Computed values

## Sb$_3$Se$_3$O in P6$_3$/m
WC results
remark: doubtful
DOS within ~0.4 eV of E$_F$: 0.278 states/eV per atom